Simulation summary

At the HSE06 on r2SCAN geometries level, an O atom (bonded to 1 In and 2 Ga at 1.83 to 2.11 Å) in InGaZnO$_4$ (amorphous, quench rate = 3 K/ps) (defect-free, quenched sample 8) (remark: such values missed their lab check; a learned potential made the glass; the sign means little, as η is near 1) shows a ¹⁷O quadrupole coupling constant (C_Q) of -4.11 MHz.